Computed values

Formula, Space group, Case, Method, Remark, "E_b(solute–vacancy), with E_b > 0 for attraction [eV]"
Ni₂Al₃, P-3m1, "ruthenium diffusion via vacancies, on the Ni sublattice, in a pair with one Ni vacancy", optB86b-vdW on r²SCAN geometries, not checked against measurements, 0.09